Simulation summary

Calculations on AgYO2 in P6_3/mmc with DFT-PBEsol yield a lattice constant a of 3.488 Å and a lattice constant c of 12.25 Å.
Calculations on Bi substituting for P in Ba3Zn3P2TeO14 in P321 (1 in 4) with DFT-PBE yield a lattice constant a of 8.731 Å, a lattice constant c of 5.397 Å, a mean distance from the doped site to its 4 nearest neighbours of 2.014 Å and a change in volume per atom of 3.346 %.